We ran optB86b-vdW on a tetragonal Sc<sub>5</sub>GeS<sub>4</sub>(001) slab in #87 (10.4 Å film) and found that its average DOS within approximately ±0.2 eV of the Fermi level is 0.417 states/eV per atom.
When a tetragonal Ta<sub>2</sub>WAl(110) slab in #123 (7.0 Å film) is calculated with DFT (PBEsol), the average DOS within approximately ±0.2 eV of the Fermi level is 0.718 states/eV per atom.
We ran r²SCAN+D3(BJ)+SOC on an orthorhombic ZrTa<sub>5</sub>Mo<sub>6</sub>(001) slab in #71 (20.4 Å film) and found that its average DOS within approximately ±0.2 eV of the Fermi level is 0.855 states/eV per atom.
When cubic Ir<sub>2</sub>Si in #225 is calculated with HSEsol, the average DOS within approximately ±0.2 eV of the Fermi level is 0.606 states/eV per atom and the average Fermi velocity is 8.130 10⁵ m/s.
We ran mBEEF on an orthorhombic Ca<sub>3</sub>Mg<sub>2</sub>In<sub>2</sub>(001) slab in #71 (10.5 Å film) and found that its average DOS within approximately ±0.2 eV of the Fermi level is 0.593 states/eV per atom.
When the (11-20) surface of In3Cu2Co2Sb3 in P3m1 (8.3 Å film) is calculated with BEEF-vdW, the average DOS within approximately ±0.2 eV of the Fermi level is 0.588 states/eV per atom.
We ran DFT (r2SCAN) on a tetragonal NiCu<sub>4</sub>Al<sub>5</sub>(101) slab in #123 (8.7 Å film) (remark: doubtful) and found that its average DOS within approximately ±0.2 eV of the Fermi level is 0.266 states/eV per atom.
When AuSn2Sb in R3m is calculated with PBEsol+D3(BJ), the average DOS within approximately ±0.2 eV of the Fermi level is 0.507 states/eV per atom and the average Fermi velocity is 8.480 10⁵ m/s.
We ran hybrid DFT (HSE06) on a monoclinic TiNbCN(001) slab in #12 (15.5 Å film) and found that its average DOS within approximately ±0.2 eV of the Fermi level is 0.287 states/eV per atom.
We ran rMS-RPBEl on orthorhombic CoSi in #62 and found that its average DOS within approximately ±0.2 eV of the Fermi level is 0.264 states/eV per atom, its DOS spin polarization near E<sub>F</sub> is -1.91 % and its largest local magnetic moment (spin contribution) is 0.481 Bohr magnetons.
When a tetragonal MnGaGe(001) slab in #139 (11.5 Å film) is calculated with hybrid DFT (HSE06), the average DOS within approximately ±0.2 eV of the Fermi level is 0.316 states/eV per atom and the largest local magnetic moment (spin contribution) is 3.917 Bohr magnetons.
When monoclinic RhCo<sub>4</sub>Pt<sub>3</sub> in #12 is calculated with GAM, the average DOS within approximately ±0.2 eV of the Fermi level is 0.938 states/eV per atom, the DOS spin polarization near E<sub>F</sub> is -59.35 % and the largest local magnetic moment (spin contribution) is 2.026 Bohr magnetons.